cod adsorbed on Ru(0001), cod: 1,5-cyclooctadiene by rev-vdW-DF2 → d(C_ads–Ru_surf), shortest 2.21 Å, d(H_ads–Ru_surf), shortest 1.84 Å, maximum C-H bond length within the adsorbate 1.19 Å, d_max(C-C) within the adsorbate 1.53 Å